Simulation summary

RPBE run on Ru_3/NH-TiN(111) (full NH layer on the next N sites), lowest-energy isomer identified, without surface reaction (remark: the same calculation in r2SCAN+rVV10 missed its lab check; rests on an intact structure that is metastable against reacting with the surface; an idealized termination) finished: energy per atom to break the cluster up completely into isolated adatoms on the surface = 0.37 eV, energy to remove one atom from the cluster as an isolated adatom = 1.17 eV, energy per atom relative to the bulk metal = 3.13 eV, binding energy per atom relative to free atoms (positive = bound) = 2.84 eV